Calculated properties

Si–Ta pair (neutral atoms, isolated), lowest electronic state found, relative to the separate atoms by scalar-relativistic MP2 (remark: not checked against measurements; lacks spin-orbit coupling, which matters here) -> E_int at R = 1.6 Å 6.094 eV, E_int at R = 2 Å -2.434 eV, E_int at R = 2.2 Å -2.801 eV
clean GaN(10-10) surface, reaction AsH3(g) → AsH2* + H* (dissociative adsorption; AsH2 goes to the Ga atom and H to the N atom) at two bonded surface atoms (bare Ga and bare N), 1.32 nm² cell by transition-state theory on r2SCAN+rVV10 (remark: this method missed its lab check on barriers; a higher saddle may lie on the way) -> log10(rate/s⁻¹) per free site from the gas at 1 Torr, 700 °C 3.4, log10(rate/s⁻¹) per free site from the gas at 1 Torr, 900 °C 3.4, log10(rate/s⁻¹) per free site from the gas at 1 Torr, 1100 °C 3.4, log₁₀ of the first-order rate constant for reaction from the adsorbed state, in s⁻¹, at 700 °C 9.6, log₁₀ of the first-order rate constant for reaction from the adsorbed state, in s⁻¹, at 900 °C 10.2, log₁₀ of the first-order rate constant for reaction from the adsorbed state, in s⁻¹, at 1100 °C 10.7
gaseous MnOCl, name: chlorooxomanganese by ωB97X-D3(BJ) -> energy of zero-point vibrations 0.074 eV
amorphous In-Zn oxide (In:Zn = 1:1), O atom (bonded to 3 In and 1 Zn; 2.62 Å from the defect) at interstitial H (charge -1; as H on metal; nearest metals Zn at 1.7 Å, In at 1.8 Å, Zn at 2.5 Å, In at 2.8 Å and Zn at 3.3 Å) by r²SCAN (remark: such values missed their lab check; a learned potential made the glass; usually not the lowest form at this charge) -> ¹⁷O quadrupole coupling C_Q (eQV_zz/h) 1.33 MHz, η (EFG) 0.23
amorphous SiO2, one He atom, at one cell's bottleneck, in a ring of 7 Si and 7 O atoms, centred 2.29 Å from the nearest atom of the undisturbed glass, closest contact He to O 2.38 Å by r2SCAN+rVV10 (remark: a learned potential made the glass) -> jump length across the barrier 4.4 Å, max net atomic shift over the hop (glass atoms only) 0.0 Å, ΔE‡ for that one hop from the shallower to the deeper site (coarser settings) 0.20 eV, activation energy for that single hop out of the deeper well (coarser computational settings) 0.22 eV
the aqueous cleavage of the Zn-O bond of Zn(OH)(H2O)2-OGa(OH)2(H2O) (a cluster model of an oxide of In, Ga, Zn or Sn, such as IGZO or ITO) by F⁻, 3 further explicit waters, etchant at 1 mol/L, a path on which the metal first binds the new group by PBE0-D3(BJ)/SMD//B3LYP-D4 (remark: this method missed its lab check; the change with temperature is unreliable; the metal has fewer neighbors than in many solids, so may react far more easily than its film; the metal may hold too few waters; ωB97M-V's barriers on metals are below measured ones; forms with a further bridge, which can be much lower, were left out) -> decadic logarithm of the Eyring–Polanyi rate per bond in s⁻¹ at 80 °C with etchant at 1 mol dm⁻³ 6.9
gaseous Rh(hfac)(C2H4), name: (ethylene)(hexafluoroacetylacetonato)rhodium by PBE0-D3(BJ)//ωB97X-D3(BJ) -> singlet–triplet splitting ΔE_ST (triplet minus singlet, no ZPE) 0.30 eV
gaseous SeH(NHMe), name: hydrido(methylamido)selenium by ωB97X-D3(BJ) -> Se–H interatomic distance (central atom to ligand) 1.480 Å, distance between the selenium and nitrogen atoms 1.834 Å, ∠H–Se–N 99 deg
gaseous NiCl2⁻, doublet, anion of: nickel dichloride by ωB97X-D3(BJ) -> harmonic wavenumber of normal mode 1 of 4 in order of increasing frequency 89 cm^-1, harmonic wavenumber of normal mode 2 of 4 in order of increasing frequency 113 cm^-1, harmonic wavenumber of normal mode 3 of 4 in order of increasing frequency 282 cm^-1, harmonic wavenumber of normal mode 4 of 4 in order of increasing frequency 399 cm^-1
the gas-phase ion-pair formation e⁻ + dmbd → CH3C(CH2)CCH2⁺ + CH3⁻ + e⁻, parent molecule: 2,3-dimethyl-1,3-butadiene by CCSD(T)//ωB97X-D3(BJ) (remark: not checked against measurements) -> 0 K thermochemical threshold energy 11.18 eV
bare Ru(0001) surface, HfI4 adsorbed on a full inhibitor layer of pyridine (bound by pyridine → pyridine*; 2.5 per nm²), 1.57 nm² cell, gas at 10 Pa by transition-state theory on optB88-vdW//r2SCAN+rVV10 (remark: not checked against measurements; with estimated vibrations) -> log10 of the equilibrium fractional coverage by the intact molecule at 250 °C, ignoring reactions -7.6
Al(N(CH3)2)F2 adsorbed on Al-terminated Al3Ta(110) by optB88-vdW//rev-vdW-DF2 (remark: the same calculation in rev-vdW-DF2 missed its lab check on binding energies) -> harmonic ΔG_ads at 200 °C, 10 Pa -1.34 eV, harmonic ΔG_ads at 300 °C, 10 Pa -1.06 eV, harmonic ΔG_ads at 400 °C, 10 Pa -0.77 eV
SiC (silicon carbide) [P63mc, no. 186], S dopant on the C sublattice at the Si core of the 90° Shockley partial on the basal plane, 4H polytype, Burgers vector 1/3⟨1-100⟩, line along ⟨11-20⟩, glide plane (0001), core structure: glide set, with the double-period reconstruction, one defect per 12.3 Å of line by dielectric-dependent r2SCAN hybrid on r2SCAN geometries (remark: the same calculation in r2SCAN missed its lab check in Si) -> E_b to the dislocation (q = +2, E_b > 0 attractive) 1.35 eV
clean TiN(100), isopropoxodimethylaluminium adsorbed, 1.16 nm² cell by optB88-vdW//r2SCAN+rVV10 (remark: not checked against measurements) -> adsorption energy of the intact molecule, negative when bound -2.65 eV
chlorine-containing Σ = 3 (112)[1-10] symmetrical tilt boundary in face-centred cubic Cu, 1.6 solute atoms per nm² by r²SCAN (remark: this method missed its lab check) -> min. E_seg, E(most stable segregation site) − E(most stable site in bulk Cu) -0.67 eV
SiCl3F adsorbed on Si-terminated Mo5Si3(110) by RPBE//rev-vdW-DF2 (remark: the same calculation in rev-vdW-DF2 missed its lab check) -> surface binding energy of the adsorbate, E_b (negative if bound) 0.21 eV, formation energy w.r.t. HF(g) + SiH4(g) + HCl(g) + H2(g) -3.00 eV
the fourth transition state in the aqueous cleavage of the Si-N bond of Si(OH)3-NHBH2 (a cluster model of SiBN) by HF with H3O⁺, 3 further explicit waters, etchant at 1 mol/L, its parts already together, associative path; at this point: Si-N breaks by ωB97M-V/SMD//B3LYP-D4 -> Wiberg bond index of the Si–N bond to the leaving group 0.20, net atomic charge of the silicon centre from intrinsic atomic orbitals 1.96 e, q_IAO(leaving N) -0.81 e
amorphous InGaO_x (In/Ga = 1/2), Ga atom (bonded to 5 O; 2.45 Å from the defect) at interstitial H (charge +1; as a hydroxyl; nearest metals Ga at 2.4 Å, Ga at 2.4 Å, Ga at 2.7 Å, Ga at 2.8 Å and Ga at 3.0 Å) by HSE06 on r2SCAN geometries (remark: such values missed their lab check; a learned potential made the glass; includes a lasting rearrangement of the glass; the sign means little, as η is near 1) -> NQCC C_Q for Ga-71 10.9 MHz
C–Rh pair (neutral atoms, isolated), lowest electronic state found, relative to the separate atoms by scalar-relativistic MP2 (remark: not checked against measurements; far from CCSD(T), as second order isn't enough) -> E_int at R = 1.3 Å -3.688 eV, E_int at R = 1.4 Å -6.468 eV
pristine Mo(110), ordered monolayer of the carboxylic acid C19H38O2 (R-COOH → RCOO* + ½ H2, R = octadecyl), 4.09 molecules per nm², 2 per cell by r2SCAN+rVV10 on rev-vdW-DF2 geometries (remark: not checked against measurements) -> work function of the bare surface 4.77 eV
rutile magnesium fluoride, zirconium-on-magnesium substitution (Zr(Mg)), with the pure elements as reservoirs by rev-vdW-DF2 with HSE06 band edges (remark: an unsure finite-size correction; not checked against measurements) -> defect formation energy at mid-gap 0.55 eV, equilibrium charge state for a mid-gap Fermi level 2 e
a-HfO2 surface, no adsorbates, etch step *HfBr3 + HBr(g) → *HfBr3-Br + H (on 1 O) (HBr splitting its H-Br bond; once the site has reacted with 3 HBr), 1.19 nm² cell by r2SCAN+rVV10 (remark: a surface atom is also pulled from its site; one patch of a glass that a learned potential made; other bonds change too; the product isn't quite the equation's) -> zero-point energy correction to the reaction energy, from separated reactants to product 0.13 eV
one Sc atom on free-standing monolayer 1T-ZrS2 with one S vacancy in the upper face by r2SCAN+rVV10 (remark: this method missed its lab check) -> E_ads at the most favorable site, referenced to the isolated atom, positive for binding 4.94 eV, energy at the most stable site relative to bulk Sc -0.75 eV, lowest-energy-site energy with respect to an adatom on the pristine monolayer -0.12 eV
Si28B24N54C8H10 model of amorphous SiBCN with 8 at.% hydrogen, reaction Si-C + HBr → Si-Br + H-C of one molecule with one Si-C bond, at one 1.89 Å bond picked for a low transition state and as typical, with the attacked Si bonded to 2 N and 2 C, and the leaving C to 1 B and 3 Si at angles of 81°, 103° and 115° to the bond by PBE0-D3(BJ) on r2SCAN+rVV10 geometries (remark: the glass is a bond-switching model; this glass's gap and easiest reactions may be those of defects; the molecule splits at another bond first) -> calculated Γ-point band gap of the product supercell 4.28 eV
bare α-Al2O3(0001), reaction CCTBA → CO* + C11H10Co2O5* (dissociative adsorption), 1.37 nm² cell by ωB97M-V//r2SCAN+rVV10 (remark: r2SCAN+rVV10 missed its lab check on barriers; a lower path may exist; its electronic state is in doubt) -> apparent activation energy (TS relative to the separated reactants) 0.12 eV, reverse barrier 0.58 eV
HfO2/SiO2 on Si(001) (model 2), O atom (bonded to 2 Si at 1.62 to 1.70 Å with an angle of 129°; 3.3 Å from the defect's centre; 1.1 Å into the amorphous SiO2 from the Si/SiO2 interface at the channel's lower face) at a Si dangling bond (backed by three Si) (charge -1; 0.3 Å into the Si from the Si/SiO2 interface at the channel's lower face) in a stack by r2SCAN ΔSCF on HSE06 geometries (remark: atoms' shifts narrowly missed their lab check; one small model of the interface) -> ΔE_B(O 1s) relative to the same atom in the defect-free system -0.56 eV
dissociative electron attachment to gas-phase Hf(NCO)3 producing Hf(NCO)2⁻ and NCO by r2SCAN-D4//ωB97X-D3(BJ) (remark: not checked against measurements) -> 0 K thermochemical threshold energy 4.26 eV
coincidence interface of Mo(110) with N-terminated wurtzite AlN(000-1), matched at 6:5 surface cells, rotated by 19.5°, AlN strained by 1.4% and -0.6% by RPBE (remark: the same calculation in r2SCAN missed its lab check; an idealized interface) -> interfacial adhesion energy 3.42 J/m^2
gaseous GePhCl3, name: trichloro(phenyl)germane by ωB97X-D3(BJ) -> Ge–C interatomic distance (central atom to ligand) 1.915 Å, Ge–Cl interatomic distance (central atom to ligand) 2.128 Å, narrowest C–Ge–Cl angle 111 deg, θ_max(C–Ge–Cl) 113 deg, narrowest Cl–Ge–Cl angle 107 deg, maximum Cl–Ge–Cl valence angle 108 deg
monoclinic zirconia, cobalt-on-zirconium substitution (Co(Zr)), in its lowest form at each charge by r²SCAN (remark: the supercell may bias an open shell's anisotropy; a doubtful electronic state; not checked against measurements) -> slope of the defect formation energy versus biaxial strain in the (001) plane (tensile positive) for charge state 0 107 meV/%, dE_f/dε (uniaxial stress ∥ [100], tensile ε > 0, q = 0) 25 meV/%
amorphous InGaZnO4 with a low mass density of 5.24 g cm⁻³, O atom (bonded to 3 In and 1 Zn; 3.34 Å from the defect) at interstitial H (charge +1; as a hydroxyl; nearest metals Zn at 2.4 Å, In at 2.5 Å, In at 2.7 Å, In at 2.7 Å and Zn at 3.6 Å) by LAK on r2SCAN geometries (remark: such values missed their lab check; a learned potential made the glass) -> ¹⁷O quadrupole coupling C_Q (eQV_zz/h) -3.19 MHz
gas-phase dissociative ionization e⁻ + MoCl2(OEt) → MoCl2 + OEt⁺ (rearranged) + 2 e⁻ by r2SCAN-D4//ωB97X-D3(BJ) (remark: not checked against measurements) -> 0 K thermochemical threshold energy 10.22 eV